Computed values

MgHgZnSe3 (P3m1) by DFT (r2SCAN) -> mean electron effective mass 0.09 electron masses
KCu2VO4 (I-42m) by r2SCAN+rVV10 -> mean electron effective mass 1.01 electron masses
K3RbSeTe (R3m) by DFT (r2SCAN) -> mean electron effective mass 0.33 electron masses
AlCrO2Cl2 (Pmm2) by r2SCAN+rVV10 (remark: doubtful) -> mean electron effective mass 1.74 electron masses
HgGa2S2Se2 (C2) by TASK -> mean electron effective mass 0.22 electron masses
Ba2SnPbO6 (C2/m) by TASK -> mean electron effective mass 0.35 electron masses
AgCuHgGeSe4 (I-4) by HISS -> mean electron effective mass 0.09 electron masses
Ag2GaAlS4 (I-4) by DFT (r2SCAN) -> mean electron effective mass 0.22 electron masses
HfZrRh2P2 (R3m) by LAK -> mean electron effective mass 0.36 electron masses
Al3InS4Se2 (Cm) by TASK (remark: doubtful) -> mean electron effective mass 0.50 electron masses
MgCuAgSiSe4 (I-4) by PBEsol+D3(BJ)-ATM -> mean electron effective mass 0.12 electron masses
Na2Ag2TiS4 (C222) by hybrid DFT (HSE06) -> mean electron effective mass 0.63 electron masses
Cd4Hg2S4TeSe (P1) by HLE16 -> mean electron effective mass 0.17 electron masses
Cd2BeZnS2Se2 (Pm) by r2SCAN+D3(BJ)-ATM -> mean electron effective mass 0.18 electron masses
SnSi5C6 (P3m1) by r2SCAN+D3(BJ) -> mean electron effective mass 0.46 electron masses
Mg4STe3 (Amm2) by MS-PBEl -> mean electron effective mass 0.27 electron masses
RbZn4P2As (P4/mmm) by DFT-PBEsol (remark: doubtful: the gap is so narrow that the bands may be inverted) -> mean electron effective mass 0.20 electron masses
In3GaAlAs2Sb3 (Cm) by r2SCAN+rVV10 -> mean electron effective mass 0.03 electron masses
NaCP (Cc) by hybrid DFT (HSE06) (remark: doubtful) -> mean electron effective mass 0.79 electron masses
Na3HCl2 (P-3m1) by r2SCAN+rVV10 (remark: doubtful) -> mean electron effective mass 0.73 electron masses
Li2ZnSiS4 (Pmn2_1) by PBEsol+D3 -> mean electron effective mass 0.28 electron masses
Cu2HgSiS4 (Pc) by HSE12s -> mean electron effective mass 0.24 electron masses
BaMgPt2O6 (Amm2) by DFT (LDA) -> mean electron effective mass 1.30 electron masses
HfS2Br2 (P-1) by DFT (LDA) -> mean electron effective mass 2.09 electron masses
KAuGe2 (P4/mmm) by hybrid DFT (HSE06) -> mean electron effective mass 0.42 electron masses
Mg2AuAlTe4 (I-42m) by DFT-PBEsol -> mean electron effective mass 0.11 electron masses
VSi2I6 (C2/m) by DFT (LDA) -> mean electron effective mass 1.04 electron masses
Sr4MgTe5 (R-3m) by GAM (remark: doubtful) -> mean electron effective mass 0.21 electron masses
ZnCd3S2Te2 (Fmm2) by mBJ -> mean electron effective mass 0.20 electron masses
Ca3CdF4Cl4 (Pm) by DFT (LDA) -> mean electron effective mass 0.60 electron masses
Ba2Ga4Te3Se5 (Pm) by DFT (r2SCAN) -> mean electron effective mass 0.35 electron masses
PbHgSe2 (P3m1) by DFT (r2SCAN) -> mean electron effective mass 0.12 electron masses